DFT results

VO (P63/mmc), substrate: TiN(111) by r2SCAN+U → strain at the best simple match to TiN(111) 1.2 %, strain at the best match to TiN(111) that keeps its symmetry 1.2 %, strain at the best simple match to TiN(111) that keeps its symmetry 1.2 %, smallest cell that fits TiN(111) within 2% 8.00 Å²